Computed values

Q: What does DFT (r2SCAN) give for the neutral V_Pd defect (next to 2 Co, 8 Fe and 3 Pd) in Ni2PdCoFe4 (Pm) (48 atoms per supercell, pure elements as reference)?
A: The ΔEf is 2.18 eV.

Task: estimate the MS-PBEl result for the (010) surface of PbCd3Se2Te2 (Amm2) (15.1 Å film) (remark: doubtful: it includes the strain energy of another functional's geometry).
Answer: E_surf 0.09 J/m2

Q: What does DFT (r2SCAN) give for Zn2Rh4MgGe (P4/mmm)?
A: The calculated energy band gap is 0.00 eV.

Q: What does hybrid DFT (HSE06) give for the (100) surface of SrCaTi2O6 (I-42m) (5.4 Å film)?
A: The calculated minimum direct band gap is 4.773 eV.

Task: estimate the evGW0@r2SCAN result for the (110) surface plane of Ga2AsSb (I-42d) (6.3 Å thick layer).
Answer: calculated minimum direct band gap 1.532 eV
In the lab, bulk GaAs0.5Sb0.5 (alloy, F-43m) shows a band gap of 0.81 eV.

Q: What does DFT (r2SCAN) give for the Li_Ga defect in cubic gallium mononitride (1 out of 16)?
A: The M_tot per cell is 2 Bohr magnetons and the highest spin moment of any atom is 0.288 Bohr magnetons.

Q: What does r2SCAN+D3(BJ) give for the (001) surface plane of MoV3 (Cmcm) (4.3 Å thick layer)?
A: The work function φ is 4.71 eV.

Q: What does hybrid DFT (HSE06) give for a neutral Ca vacancy in CaPtGa (P-6m2) (36-atom cell, from the pure elements) (remark: doubtful: it includes the strain energy of another functional's geometry)?
A: The ΔEf is 3.00 eV.

Q: What does r2SCAN+rVV10 give for the Ga_Ge defect in strontium orthogermanate (Fddd) (1 out of 4)?
A: The calculated maximum gap around the Fermi energy is 3.858 eV and the calculated E_gap (HOMO-LUMO) is 0.000 eV.

Task: estimate the DFT (PBEsol) result for Al4MoTi (I-4m2) (remark: doubtful: it relaxed to a cell whose proportions differ from the given one's by over 8%).
Answer: DOS within ~0.4 eV of EF 0.638 states/eV per atom

Task: estimate the r2SCAN+D3(BJ) result for Te2O3Cl2 (P-1).
Answer: E_f -1.01 eV/atom

Q: What does DFT (r2SCAN) give for TiZrN (C2/m)?
A: The volume is 14.4 Å³/atom.